{"formula": "bare Si(100) slab with p(2×2) dimer buckling", "case": "surface Si atom (bonded to 3 Si, and to P of the adsorbate; 0.5 Å below the adsorbate-free surface's top heavy atom) beside intact adsorbed PH3, areal coverage of 0.85 per square nanometer", "xc": "r²SCAN+rVV10", "shortest Si–Si bond length [Å]": 2.36, "maximum Si–Si bond length [Å]": 2.43, "substrate–adsorbate bond distance d(Si–P) [Å]": 2.29}